amorphous SiO₂ surface at a coverage of 4.1 Si-CH₃ groups per nm², O atom (in CH2O2; bonded to C, and to Si of the surface) of reacted HCOOH (turned into C2H5O2 (with CH3 from the slab, on Si)), coverage 0.69 per nm² by PBEsol ΔSCF on r²SCAN+rVV10 geometries (remark: its lab check passed, but had no case like this; one small patch, and a learned potential made the glass; other products may be lower) => O 1s BE (vs. E_vac of the adsorbate-free surface, one-point calibration to experiment) 537.44 eV, O 1s BE shift from the substrate signal 0.13 eV